* CsY(SeO₃)₂ (space group Pa3̄, cubic): r2SCAN formation enthalpy -1.93 eV/atom
* chalcopyrite BeSiP₂: optB86b-vdW formation enthalpy -0.41 eV/atom
* LiInF₄ (space group Pbcn, orthorhombic): HSE06 formation enthalpy -2.80 eV/atom
* MoSi2-type FeAl2 (space group I4/mmm), no spin: r2SCAN formation enthalpy -0.25 eV/atom [experimental value: FeAl2 (P-1): formation enthalpy = -81.59 kJ/mol (298 K)]
* ZnSnAsP (space group I212121): r2SCAN formation enthalpy -0.26 eV/atom
* AlB2-type TaB₂: optB86b-vdW formation enthalpy -0.66 eV/atom [experimental value: formation enthalpy = -209.3 kJ/mol, or -0.7231 eV/atom (298 K)]
* Sr₃Nb₂O₈ (space group R3̄m, rhombohedral): r2SCAN formation enthalpy -3.14 eV/atom
* TiW7 (space group P4/mmm): optB86b-vdW formation enthalpy -0.08 eV/atom
* InAsTe₃ (space group Cm, monoclinic), nonmagnetic calculation: r2SCAN+rVV10 formation enthalpy -0.18 eV/atom
* HoRh₃Si₇ (space group R3̄c, rhombohedral): r2SCAN+rVV10 formation enthalpy -0.71 eV/atom
* kesterite-type Cu₂MgSnSe₄: r2SCAN+rVV10 formation enthalpy -0.60 eV/atom
* titanite-type CaGe₂O₅ (space group C2/c, monoclinic): r2SCANh formation enthalpy -2.29 eV/atom